Simulation summary

According to rev-vdW-DF2 on r2SCAN+rVV10 geometries, Zn (single atom) / free-standing pristine 1L 1T-HfS₂ (remark: the same calculation in r2SCAN+rVV10 missed its lab check) has a binding energy (at its deepest site, against the free atom, positive if bound) of 0.15 eV.

According to CCSD(T)//ωB97X-D3(BJ), gaseous WO(OH) (name: hydroxooxotungsten) (remark: not checked against measurements) has a vertical ionization energy of 8.73 eV, an adiabatic ionization energy of 8.10 eV and a vertical electron affinity of 1.39 eV.

At the rev-vdW-DF2//r2SCAN+rVV10 level, a full inhibitor layer of HCOOH (bound by HCOOH + OH* → CHO2* + H2O) on a-HfO₂ with a surface OH coverage of 6.7 per nm² (1.19 nm² cell, 6.7 molecules per nm²) (remark: r2SCAN+rVV10 missed its lab check on layers' densities and losses; one patch of a glass that a learned potential made) shows a mean reaction energy per molecule of -0.28 eV and a reaction energy of putting back the most weakly held molecule of 0.26 eV.

At the r2SCAN+rVV10 level, the reaction O(surface) + H2S(g) → S(surface) + H2O(g) on rearranged form of bare β-Ga2O3(010), after replacing 0.7 O per nm² by S (1.37 nm² cell) (remark: not checked against measurements) shows a mean reaction energy (from zero up to this coverage) of -1.32 eV.

According to RPBE ΔSCF on r2SCAN+rVV10 geometries, a C atom (in C2H6Si; bonded to 3 H and Si; one of 2 alike) of the adsorbed product of the step SiMe3* → SiMe2* + Me* (earlier: SiMe3(NMe2) dissociates at its bond to NMe2) on uncovered (111) face of iridium (coverage 0.98 per nm²) (remark: not checked against measurements; the product may have lower forms) has a core-level C 1s binding-energy shift (relative to C bonded to 3 H and Si in gaseous SiMe3(NMe2), after adding the adsorbate-free surface's work function) of -0.89 eV.

At the r²SCAN level, D019 MoRh3 [P63/mmc] (remark: not checked against measurements) shows a share of the projected density of states at the Fermi level (Mo s orbitals) of 1 %, a share of the projected density of states at the Fermi level (Mo d orbitals) of 20 %, a share of the projected density of states at the Fermi level (Rh s orbitals) of 2 %, a share of the projected density of states at the Fermi level (Rh p orbitals) of 2 % and a share of the projected density of states at the Fermi level (Rh d orbitals) of 75 %.

According to r2SCAN+SOC + Boltzmann transport with a constant mean free path, Ag₂SrGe₂ [I4/mmm, no. 139] (r2SCAN structure) (remark: not checked against measurements) has a transverse orbital magnetoresistance Δρ/ρ (averaged over three axes, with field times mean free path at 100 T nm) of 0.69 %, a transverse orbital magnetoresistance Δρ/ρ (averaged over three axes, with field times mean free path at 1000 T nm) of 23 %, a longitudinal orbital magnetoresistance Δρ/ρ (averaged over three axes, with field times mean free path at 100 T nm) of 0.27 % and a longitudinal orbital magnetoresistance Δρ/ρ (averaged over three axes, with field times mean free path at 1000 T nm) of 11 %.

According to transition-state theory on r2SCAN+rVV10, a single cobalt adatom on the (111) surface of copper with quarter-monolayer sulfur coverage (remark: not checked against measurements; the added element's arrangement is assumed) has a rate per path of hopping in the easiest direction (25 °C) of 23000 s⁻¹, a rate per path of hopping in the easiest direction (100 °C) of 1.1e+06 s⁻¹, a rate per path of hopping in the easiest direction (250 °C) of 8.7e+07 s⁻¹ and a rate per path of hopping in the easiest direction (400 °C) of 9.9e+08 s⁻¹.

At the rev-vdW-DF2 level, gaseous Ga(C7H11N2)(Me)2 (C7H11N2 has SMILES CN(C)Cc1ccc[n-]1) (from the crystal with space group P21/c, 4 formula units per primitive cell, hypothetical packing copied from the Al analogue) shows a dipole moment of 4.58 D, a mean Ga-N bond length of 2.061 Å and a mean Ga-C bond length of 1.973 Å.

According to r2SCAN with semicore states, an O atom (bonded to 3 Ga at 1.80 to 2.04 Å) in a-Ga-Zn-O (cation ratio Ga:Zn = 2:1) (defect-free, quenched sample 2) (remark: such values missed their lab check; a learned potential made the glass) has a quadrupole coupling C_Q of ¹⁷O of 4.74 MHz.

According to HSE06 at r2SCAN's lattice, N on O's site next to Si on Zr's site in monoclinic ZrO2 [P21/c] (charge +3, at a 3-fold site of O, C1 symmetry) has a mean distance from N to 2 O neighbours (for the defect's N) of 1.410 Å and a mean distance from Si to 3 O neighbours (for the defect's Si) of 1.742 Å.

According to harmonic transition-state theory on r2SCAN+rVV10//rev-vdW-DF2, the reaction Al(N(CH3)2)(hfac)* → Al(N(CH3)2)* + hfac* on Al-terminated θ-CuAl2(001) (hfac: hexafluoroacetylacetonate) (remark: the same calculation in rev-vdW-DF2 missed its lab check on barriers; the barrier may be too low, as DFT didn't follow the whole path; the barrier may be far too high, as the path may not begin at the reactant's lowest pose) has a log10 of the forward rate constant in s⁻¹ (200 °C) of -0.2, a log10 of the forward rate constant in s⁻¹ (300 °C) of 2.1 and a log10 of the forward rate constant in s⁻¹ (400 °C) of 3.7.